First-principles data

- clean a-HfO2 surface, reaction [C4H9S]* + Ru(tmm)(CO)3 → [C4H9S]Ru(tmm)(CO)2* + CO (Ru(tmm)(CO)3 = tricarbonyl(trimethylenemethane)ruthenium) at a full inhibitor layer of butanethiol (bound by BuSH → C4H9S* + H*; 0.8 per nm²), 1.19 nm² of surface per supercell: r²SCAN+rVV10 (remark: not checked against measurements; an unconfirmed saddle; one patch of a glass that a learned potential made) transition-state energy referenced to the reactants at infinite separation 0.60 eV, reaction barrier from the adsorbed state 1.76 eV
- clean TiN(100) surface, reaction [C4H9S]* + GaCl3 → Cl* + [C4H9S]GaCl2 at a full inhibitor layer of butanethiol (bound by BuSH → C4H9S* + ½ H2; 5.6 per nm²), less one molecule per cell,, 1.78 nm² of surface per supercell: rev-vdW-DF2//r²SCAN+rVV10 (remark: not checked against measurements; from a constrained structure, not a true saddle; the reference layer relaxed to a lower form; the top may be a constrained point on the way into the layer) transition-state energy referenced to the reactants at infinite separation 0.16 eV
- clean Ru(0001), reaction C8H17S* + H2 → OctSH + H* at a full inhibitor layer of 1-octanethiol (bound by OctSH → C8H17S* + ½ H2; 5.7 per nm²), 1.57 nm² of surface per supercell: r²SCAN+rVV10 (remark: this method missed its lab check on layers' densities and losses; a lower path may exist) transition-state energy referenced to the reactants at infinite separation 0.79 eV, highest barrier measured from an on-path minimum 1.43 eV
- clean Cu(111), reaction AlHMe2 → AlMe2* + H* (AlHMe2 = hydridodimethylaluminium) at a full inhibitor layer of butanethiol (bound by BuSH → C4H9S* + ½ H2; 6.1 per nm²), 1.48 nm² of surface per supercell: rev-vdW-DF2//r²SCAN+rVV10 (remark: not checked against measurements; the top may be a constrained point on the way into the layer) transition-state energy referenced to the reactants at infinite separation 2.02 eV
- clean W(110), reaction [C4H9S]* + SiH2I2 → I* + [C4H9S]SiH2I* at a full inhibitor layer of butanethiol (bound by BuSH → C4H9S* + ½ H2; 6.1 per nm²), less one molecule per cell,, 1.48 nm² of surface per supercell: rev-vdW-DF2//r²SCAN+rVV10 (remark: not checked against measurements; the reference layer relaxed to a lower form; the top may be a constrained point on the way into the layer) transition-state energy referenced to the reactants at infinite separation -0.30 eV
- methylated amorphous SiO2 (a model of SiOCH), with 2.8 Si-CH3 and 1.4 OH per nm², reaction [C7H18NO2Si]* + Ru(tmm)(CO)3 → [C7H18NO2Si]Ru(tmm)(CO)2* + CO (Ru(tmm)(CO)3 = tricarbonyl(trimethylenemethane)ruthenium) at a full inhibitor layer of (3-aminopropyl)triethoxysilane (bound by APTES + H* → SiC7H18NO2* + C2H6O; 0.7 per nm²), 1.45 nm² cell: r²SCAN+rVV10 (remark: not checked against measurements; an unconfirmed saddle; one patch of a glass that a learned potential made; the slab may have a lower form) transition-state energy referenced to the reactants at infinite separation 1.18 eV, reaction barrier from the adsorbed state 1.84 eV